DFT results

formula & space group & system & theory & remark & result \\
\hline
gaseous OsO2 & - & - & r2SCAN-D4//PBE0-D3(BJ) & - & energy of the broken-symmetry singlet relative to the triplet 20.5 kJ/mol \\
O-deficient monoclinic Hf0.5Zr0.5O2 (P21/c) with 3.12% of O sites vacant and uncompensated & - & in-plane cell vectors of the polar phase's (001) plane scaled by +2% biaxial strain, own orientation of lowest energy, one special quasi-random Hf16Zr16O62 cell & r2SCAN+rVV10 & not checked against measurements & mean static permittivity (at fixed strain) 18.7; static permittivity normal to the film (at fixed strain, with its long axis in the film's plane and its twofold axis in the film's plane) 21.4; mean optical permittivity 5.11; lowest principal static permittivity (at fixed strain) 15.6; middle principal static permittivity (at fixed strain) 18.9; highest principal static permittivity (at fixed strain) 21.5 \\
α-quartz silicon dioxide & P3221, no. 154 & defect pair of P on the Si site and C on the O site (PSi–CO), charge +1, spin 1, about C1 symmetry, nucleus: Si with 3 O at 1.60 to 1.61 Å and 1 C at 1.82 Å, 1.82 Å from the atom with the most spin & hybrid DFT (HSE06) & the isotropic part lacks core polarization & isotropic ²⁹Si hyperfine coupling a 29.7 MHz; axial ²⁹Si hyperfine coupling b (A∥ = a + 2b) 1.34 MHz \\
Pca2₁ ZrO2 & - & epitaxially strained to the (001) plane of the polar phase at -2% biaxial strain, in its own lowest-energy orientation & DFT (r2SCAN) & not checked against measurements & computed band gap 4.30 eV \\
gas-phase dissociation Ru(allyl)Br(CO)3⁻ (rearranged) → Ru(allyl)(CO)3⁻ + Br & - & - & ωB97M-V//ωB97X-D3(BJ) & not checked against measurements & dissociation energy at 0 K 2.13 eV \\
wurtzite aluminum nitride & - & defect pair of a missing N atom and Ge on the Al site (VN–GeAl), ground-state configuration in each charge state & DD-r2SCAN & not checked against measurements & lowest principal value of the elastic dipole (positive if it expands the crystal) (charge +1, Fermi level at the valence band top) -5.4 eV; middle principal value of the elastic dipole (positive if it expands the crystal) (charge +1, Fermi level at the valence band top) 0.3 eV; highest principal value of the elastic dipole (positive if it expands the crystal) (charge +1, Fermi level at the valence band top) 7.4 eV \\
H-transfer step from adsorbed CH3C(CH2)(O)C(CH2)CH2 to the Ru(10-11) surface, CH3C(CH2)(O)C(CH2)CH2* → CH3C(CH2)(O)C(CH)CH2* + H* & - & - & rev-vdW-DF2 & - & C-H distance in the transition state (breaking bond) 1.65 Å; magnitude of the transition state's imaginary frequency (rigid slab) 874 cm-1; net Bader charge on the adsorbate in the transition state -1.13 e; zero-point correction to the forward barrier -0.12 eV \\
bare Si(100), with buckled dimers (p(2×2)) & - & gain peak (mostly the antisymmetric N-C stretch of CH3 bonded to N) in the infrared difference spectrum (after less before, reacting groups only, field normal to the surface, 20 cm-1 line width) of the step SiMe3(NMe2) → SiMe3* + NMe2*, 1.2 nm² cell & r2SCAN+rVV10 & the product may have lower forms & harmonic wavenumber 1186 cm-1 \\
dissociative electron capture by gaseous P2H4 to give PH2PH⁻ and atomic hydrogen & - & parent molecule: diphosphane & r2SCAN-D4//ωB97X-D3(BJ) & not checked against measurements & thermochemical threshold energy at 0 K 1.71 eV \\
CH2OH/Ir(211) adsorption system & - & - & RPBE//rev-vdW-DF2 & the same calculation in rev-vdW-DF2 missed its lab check; some starts fell apart, so it may be short-lived & formation energy (against CH4(g), H2O(g) and H2(g)) 1.02 eV \\
monoclinic hafnia & - & defect pair of Al on the Hf site and Al on the Hf site (AlHf–AlHf), charge -2, atom: O with 1 Al at 1.92 Å and 2 Hf at 2.11 to 2.15 Å, 1.9 Å from the defect & HSE06 ΔSCF on r2SCAN geometries & such values missed their lab check & core-level O 1s binding-energy shift (relative to the same site in the perfect crystal) -1.08 eV; core-level O 1s binding-energy shift (relative to the mean over O's sites in the perfect crystal) -0.82 eV \\
Mo2C (dimolybdenum carbide) & Pbcn, no. 60 & H diffusing interstitially, direction of maximum diffusivity [001], in H2 at 1 bar, extrapolated from infinite dilution, quantum tunneling and compound phases not considered & PBEsol + harmonic transition-state theory on rescaled r2SCAN geometries and vibrations & not checked against measurements & log10 of the permeability in atoms/(m s) (100 °C) 10.4; log10 of the permeability in atoms/(m s) (400 °C) 14.3; log10 of the permeability in atoms/(m s) (800 °C) 16.0 \\